DFT results

[r2SCAN+rVV10] Si(100)-(2×1):H with one H per dimer atom, etch step (*Si)2(*SiH)CH + HCl(g) → (*Si)(*SiH)CH2 + *SiCl (HCl breaking the C-Si back bond; C in place of the reacting Si atom), computational cell spanning 1.18 nm² in the surface plane: ZPE correction to the activation energy from the adsorbed state = -0.06 eV, ΔE_ZPE of the transition state vs. separated reactants = -0.02 eV, ΔZPE for reactant adsorption = 0.04 eV, vibrational zero-point correction to the product energy with respect to the infinitely separated reactants = 0.14 eV
[r2SCAN+rVV10] α-cristobalite SiO2(101) terminated by 4.9 non-geminal single silanol groups per nm², reaction O-H* + SiMe3(NMe2) + H2O → O-SiMe3* + HNMe2 + H2O (first ligand exchange), cell cross-section 1.63 nm² parallel to the surface: zero-point correction to the activation barrier (from an intermediate) = 0.05 eV, ΔE_ZPE of the TS with respect to the separated reactants = 0.17 eV, zero-point correction to the co-adsorption energy of both molecules before reaction = 0.12 eV, zero-point correction to ΔE_rxn, from the separated reactants to the separated products = 0.05 eV
[r2SCAN+rVV10] bare Si(001)-(2×1) surface, biaxial strain +1.5%, reaction Te (adatom) + Si (top layer) → Te (top layer) + Si (adatom) (an adatom's exchange into the top layer), cell cross-section 2.44 nm² parallel to the surface (remark: a bare dimer is flat rather than buckled in some state; a structure isn't fully relaxed; on this stretched face a flat dimer may be lower): ZPVE correction to the activation barrier = -0.05 eV
[r2SCAN+rVV10] bare Si(001)-(2×1) surface, biaxial strain +3.0%, reaction Sn (second layer) + Si (top layer) → Sn (top layer) + Si (second layer) (direct exchange between the top two layers; the two bonded atoms swap places directly, with no adatom or vacancy to help), cell cross-section 2.51 nm² parallel to the surface: ZPVE correction to the activation barrier = -0.03 eV, change in zero-point energy on reaction = 0.00 eV
[r2SCAN+rVV10] amorphous InGaZnO4 surface with 6.9 OH groups per square nanometer, reaction O-GaCl2* + H2O → O-GaCl(OH)* + HCl (co-reactant's ligand exchange; following O-H* + GaCl3 → O-GaCl2* + HCl; the grafted Ga is bonded to one O and one OH of the surface), calculated in a cell of 1.16 square nanometers (remark: one patch of a glass that a learned potential made): zero-point energy correction to the activation barrier from the adsorbed state = -0.15 eV, change in zero-point energy from the separated reactants to the transition state = -0.04 eV, zero-point correction to the adsorption energy of the unreacted molecule = 0.12 eV, zero-point vibrational energy (ZPVE) correction to the energy of reaction, from separated reactants to separated products = -0.07 eV
[r2SCAN+rVV10] H-passivated Ge(111), reaction Si2H6(g) + H* → SiH3* + SiH4(g) (exchange with a surface group; the molecule's Si atom gives one of its own H atoms to the leaving group, and takes the surface's) at a surface Ge atom, cell cross-section 1.25 nm² parallel to the surface: zero-point energy correction to the activation energy from the adsorbed state = -0.03 eV, ΔE_ZPE of the TS with respect to the separated reactants = -0.01 eV, zero-point correction to E_ads before reaction = 0.02 eV, zero-point correction to ΔE_rxn, from the separated reactants to the separated products = 0.00 eV
[r2SCAN+rVV10] clean (001)-oriented slab of monoclinic HfO2, etch step CF4(g) → CF3 (on 1 Hf and 1 O) + F (on 2 Hf) (CF4 breaking its C-F bond), simulation cell with a 1.06 nm² cross-section parallel to the surface (remark: the surface is metastable, as it has a lower form): zero-point correction to the activation barrier from the adsorbed state = -0.04 eV, ZPVE correction to the saddle-point energy relative to isolated reactants = -0.02 eV, ΔZPE of adsorption before reaction = 0.02 eV, zero-point contribution to the reaction energy, referenced to the separated reactants and taken to the product = 0.02 eV
[r2SCAN+rVV10] otherwise clean adatom-reconstructed Si(111)-2×2 surface, reaction Br* + H* → HBr(g) (recombinative desorption) at an adatom and the nearest rest atom (Si-Br and Ge-H), cell cross-section 1.54 nm² parallel to the surface (remark: the saddle may be that of another motion): ZPVE correction to the activation barrier = -0.08 eV
[r2SCAN+rVV10] (111) surface of diamond covered with hydrogen except at the reaction site, reaction C2H2(g) → C2H2* (addition to dangling bonds; one C atom bonds to the bare site) at a bare C atom, next to an H-covered C atom, in-plane cell area 0.88 nm²: zero-point energy correction to the activation energy from the adsorbed state = -0.02 eV, ΔE_ZPE of the TS with respect to the separated reactants = 0.00 eV, zero-point correction to E_ads before reaction = 0.02 eV, ΔE_ZPE of the product state, referenced to the separated reactants = 0.10 eV
[r2SCAN+rVV10] otherwise hydrogen-terminated GaN(0001) surface with one substitutional aluminum atom on the nearest same-sublattice top-layer site not bonded to the reaction site, reaction NH3(g) + CH3* → NH2* + CH4(g) (exchange with a surface group; the molecule's H atom bonds to the surface group's C atom, and the rest of the molecule stays on the surface) at a surface Ga atom, 75% H coverage of the top-layer atoms, H bonded to a neighbouring Ga, lateral cell area 1.05 nm²: zero-point energy correction to the activation energy from the adsorbed state = -0.17 eV, ΔE_ZPE of the TS with respect to the separated reactants = -0.02 eV, zero-point correction to E_ads before reaction = 0.15 eV, zero-point correction to ΔE_rxn, from the separated reactants to the separated products = 0.05 eV
[r2SCAN+rVV10] H-terminated Si(001)-(2×1) except at the reaction site, reaction SiH2Cl2(g) → SiH2Cl* + Cl* (dissociative adsorption; SiH2Cl goes to the P atom and Cl to the Si atom) at the two atoms of one dimer (bare Si and bare P), cell cross-section 2.36 nm² parallel to the surface: zero-point energy correction to the activation energy from the adsorbed state = -0.02 eV, ΔE_ZPE of the TS with respect to the separated reactants = -0.01 eV, zero-point correction to E_ads before reaction = 0.02 eV, ΔE_ZPE of the product state, referenced to the separated reactants = 0.02 eV
[r2SCAN+rVV10] clean Rh(111), reaction Co(C5H5)(CO)* → Co(C5H5)* + CO* (further dissociation; following CoCp(CO)2 → Co(C5H5)(CO)* + CO*; the grafted Co is bonded to three Rh of the surface), cell cross-section 0.99 nm² parallel to the surface (remark: r2SCAN+rVV10's magnetism here may be an artefact): ZPVE correction to the activation barrier = -0.02 eV, change in zero-point energy on reaction = -0.03 eV
[r2SCAN+rVV10] hydroxyl-covered β-Ga2O3(010) surface bearing 5.8 terminal and 5.8 bridging OH groups nm⁻², reaction O-H* + InCp → O-In* + CpH (first ligand exchange), cell cross-section 1.37 nm² parallel to the surface: zero-point energy correction to the activation energy from the adsorbed state = -0.18 eV, ΔE_ZPE of the TS with respect to the separated reactants = -0.15 eV, zero-point correction to E_ads before reaction = 0.03 eV, zero-point correction to ΔE_rxn, from the separated reactants to the separated products = -0.04 eV
[r2SCAN+rVV10] β-Si3N4(0001) (NH2: 6.0 nm⁻², NH: 6.0 nm⁻²), etch step (*N)2(*NH)SiF + HF(g) → (*N)2SiF2···*NH2 (HF adding across the Si-N back bond (to *NH); biaxially strained by +4%), computational cell spanning 1.62 nm² in the surface plane: ZPE correction to the activation energy from the adsorbed state = 0.03 eV, ΔE_ZPE of the transition state vs. separated reactants = 0.10 eV, ΔZPE for reactant adsorption = 0.06 eV, vibrational zero-point correction to the product energy with respect to the infinitely separated reactants = 0.14 eV
[r2SCAN+rVV10] AlN(0001), with OH on three in four of the top Al atoms and H2O on the rest, etch step *Al + *OH + HF(g) + NH3(g) → *Al-F + H2O(g) + NH3(g) (HF turning OH into H2O, with NH3 as the proton's relay), 1.00 nm² cell (remark: other bonds change too; the polar slab has an unscreened field; the saddle covers only a later part of the step; the surface is metastable, as it has a lower form): zero-point correction to the activation barrier (from the start of the path) = -0.06 eV, ΔE_ZPE of the transition state vs. separated reactants = 0.19 eV
[r2SCAN+rVV10] otherwise clean (10-10)-oriented GaN surface, reaction NH3(g) + H* → NH2* + H2(g) (exchange with a surface group; the molecule's H atom bonds to the surface group's H atom, and the rest of the molecule stays on the surface) at a surface Ga atom, cell cross-section 1.32 nm² parallel to the surface: zero-point energy correction to the activation energy from the adsorbed state = -0.18 eV, ΔE_ZPE of the TS with respect to the separated reactants = -0.05 eV, zero-point correction to E_ads before reaction = 0.12 eV, zero-point correction to ΔE_rxn, from the separated reactants to the separated products = -0.13 eV
[r2SCAN+rVV10] (0001)-oriented 4H-SiC in which every outermost silicon atom carries one hydrogen atom, etch step (*C)3SiH + NF2(g) → (*C)3Si• + NHF2(g) (NF2• taking H), computational cell spanning 0.98 nm² in the surface plane (remark: on the hexagonally stacked one of this polytype's two terraces): ZPE correction to the activation energy from the adsorbed state = -0.05 eV, ΔE_ZPE of the transition state vs. separated reactants = -0.04 eV, ΔZPE for reactant adsorption = 0.01 eV, change in zero-point energy from isolated reactants to isolated products = 0.12 eV
[r2SCAN+rVV10] hydroxylated tetragonal SrTiO3(001), SrO-ended, with 3.3 OH that bridge two Sr and 3.3 lattice OH per nm², etch step *Sr + *OH + HF(g) + NH3(g) → *Sr-F + H2O(g) + NH3(g) (HF turning OH into H2O, with NH3 as the proton's relay, with its F going to Sr), 1.21 nm² cell (remark: the saddle covers only a later part of the step; the saddle may be that of another motion; the surface is metastable, as it has a lower form): ZPE(TS) − ZPE(IS), with IS the start of the reaction path = -0.02 eV, ZPVE correction to the saddle-point energy relative to isolated reactants = 0.17 eV
[r2SCAN+rVV10] α-AlF3(01-12) decorated with a single added AlF3 unit, ligand transfer F* + SiBr4 → Br* + SiFBr3, which hands Br to the added Al atom (originally bonded to 5 F), simulation cell with a 1.92 nm² cross-section parallel to the surface: zero-point correction to the activation barrier from the adsorbed state = -0.02 eV, ZPVE correction to the saddle-point energy relative to isolated reactants = -0.01 eV, ΔZPE of adsorption before reaction = 0.01 eV
[r2SCAN+rVV10] clean Mo(110), reaction Et* + H* → C2H6 (ligand's removal by adsorbed hydrogen; following C2H6 → Et* + H*), cell cross-section 1.12 nm² parallel to the surface: ZPVE correction to the activation barrier = 0.00 eV, change in zero-point energy on reaction to the separated products = 0.16 eV
[r2SCAN+rVV10] bare Si(001)-(2×1) surface, biaxial strain +1.5%, reaction S (adatom) + Si (top layer) → S (top layer) + Si (adatom) (an adatom's exchange into the top layer), cell cross-section 2.44 nm² parallel to the surface (remark: a bare dimer is flat rather than buckled in some state; a structure isn't fully relaxed; its electronic state is in doubt; on this stretched face a flat dimer may be lower): ZPVE correction to the activation barrier = -0.05 eV
[r2SCAN+rVV10] Al(111) with 8.2 F/nm² on the terrace, etch step *AlF + *F → AlF2(g) (the Al is an adatom, and takes F from the terrace), simulation cell with a 1.10 nm² cross-section parallel to the surface (remark: other bonds change too): ZPE(TS) − ZPE(IS), with IS the start of the reaction path = -0.02 eV
[r2SCAN+rVV10] pristine GaAs(001) c(4×4)β, reaction AsH3(g) → AsH2* + H* (dissociative adsorption) at the two atoms of one dimer (bare As and bare As), the block's central dimer, A_cell = 1.28 nm²: zero-point energy correction to the activation energy from the adsorbed state = -0.06 eV, ΔE_ZPE of the TS with respect to the separated reactants = -0.03 eV, zero-point correction to E_ads before reaction = 0.03 eV
[r2SCAN+rVV10] hydroxylated anatase TiO2(001) bearing 4.7 terminal OH groups per nm², etch step HF(g) → F (on 1 Ti) + H (on 1 O) (HF splitting its H-F bond, starting over Ti and O), simulation cell with a 1.28 nm² cross-section parallel to the surface: zero-point correction to the activation barrier from the adsorbed state = -0.08 eV, ZPVE correction to the saddle-point energy relative to isolated reactants = -0.02 eV, ΔZPE of adsorption before reaction = 0.06 eV, zero-point contribution to the reaction energy, referenced to the separated reactants and taken to the product = 0.08 eV